free-standing HfO2 slab (parent phase: polar orthorhombic Pca21, orientation: (100), cation layers: 6), P ∥ c, bare 1×2 slab cell, 1 Ta-for-Hf and 1 N-for-O substitutions per 51 Å², dopants in the cation layer just below the surface
functional: LDA on r2SCAN+rVV10 geometries
remark: not checked against measurements; the doped film is only metastable
solution energy (taking up monoclinic TaON and giving off monoclinic HfO2): 0.472 eV per Ta
change on doping in the vacuum-level step (face near the dopants minus far face): -0.12 eV

a free-standing (101) film of 6 cation layers cut from anatase (I41/amd) TiO2, 2×1 cell, bare, doped with 1 Ta for Ti and 1 N for O per 39 Å² cell, dopants in the second cation layer
functional: r2SCAN+rVV10
remark: not checked against measurements
solution energy (taking up monoclinic TaON and giving off rutile TiO2): 0.377 eV per Ta
change on doping in the vacuum-level step (face near the dopants minus far face): 0.30 eV

free-standing Hf0.5Zr0.5O2 slab (parent phase: polar orthorhombic Pca21, orientation: (001), cation layers: 6), polar axis c, Hf and Zr in alternate planes, 1×2 cell, with 2 × (OH⁻ added on the positive face and H⁺ added on the negative face), doped with 1 Ta for Hf and 1 N for O per 53 Å² cell, dopants in the middle layers
functional: LDA on r2SCAN+rVV10 geometries
remark: not checked against measurements
solution energy (taking up monoclinic TaON and giving off monoclinic HfO2): 0.545 eV per Ta

slab model of the tetragonal ZrO2 (101) surface (P42/nmc, free-standing, 6 cation layers), 1 Ta replacing Zr plus 1 N replacing O per 45 Å² cell, dopants in the surface cation layer, no adsorbates, indices w.r.t. the 3.6 × 3.6 × 5.2 Å cell
functional: r2SCAN+rVV10
remark: not checked against measurements
solution energy (taking up monoclinic TaON and giving off monoclinic ZrO2): 0.435 eV per Ta
change on doping in the vacuum-level step (face near the dopants minus far face): -0.10 eV